Simulation summary

- SnAu2ZnS4 (space group I-4, no. 82): HSE06 computed bandgap energy 0.5 eV
- Sn4Ag2Ca5 (space group Pbam, no. 55): r2SCAN volume 27 A^3/atom
- Nb3VO22S4 (space group P1, no. 1): HSE06 computed bandgap energy 2.9 eV
- Ta4TiN5 (01-12) surface (space group R-3m, no. 166): r2SCAN γ_surf 2.4 J/m^2
- strontium thioindate (SrIn2S4) (space group Cccm, no. 66): HSE06 computed bandgap energy 3.3 eV
- ThBeN2 (space group Cmcm, no. 63): r2SCAN magnetic moment 0.0 μB per atom
- TiIn7Sc7PbF48 (space group P1, no. 1): r2SCAN0 formation energy per atom -3.6 eV/atom
- Ta6KSi6N15 (space group P-62m, no. 189): r2SCAN weighted surface energy of the Wulff shape 0.85 J/m^2, fractional area of the dominant set of symmetry-equivalent faces on the Wulff polyhedron 74 %, Wulff shape flatness 5.25, elongation of the equilibrium crystal shape 1, ΔE_f (5 nm particle) -1.131 eV/atom
- Al4Sb3As (space group I-42m, no. 121): r2SCAN+rVV10 shear modulus of elasticity 35 GPa, E-modulus 88 GPa
- HfAl2O5 (space group Cmcm, no. 63): HSEsol computed bandgap energy 6.8 eV
- Sn2AgRh3 (space group P-3m1, no. 164): r2SCAN mass density 11.12 g cm⁻³, signed distance to the hull of all other phases (positive above) 15 meV per atom, cohesive energy 4.62 eV/atom, density of states at the Fermi energy 0.51 per eV per atom
- La2Pb4O7 (space group C2/m, no. 12): HSE06 computed direct band gap 2.86 eV